Computed values

Calculations on Zr₃AlN in Cmcm with r2SCAN yield an a-axis plasma energy of 5.3 eV, a b-axis plasma energy of 1.8 eV and an ωp (E ∥ c) of 3.1 eV.
Calculations on BaTb2O4 in Pnma (at 300 K) with r2SCAN yield a κph ∥ a of 4.0 W m-1 K-1, a κph ∥ b of 8.5 W m-1 K-1 and a lattice thermal conductivity κl in the c direction of 3.6 W m-1 K-1.
With r2SCAN, we obtain for α-cristobalite SiO₂ in P4₁2₁2 a maximum longitudinal piezoelectric stress coefficient of 0.00 C/m², a maximum longitudinal piezoelectric coefficient d33* of 0.0 pC/N, a largest piezoelectric shear constant d of 0.1 pC/N, an abs(dh) of 0.0 pC/N, a maximum longitudinal piezoelectric voltage coefficient of 0.0 mV m/N and a maximum thickness-mode electromechanical coupling coefficient k_t² of 0.0 %.
With r2SCAN and r2SCAN+rVV10, we obtain for Bi₂Sn₃Te₆ in R3̄m an ε(0) of 291.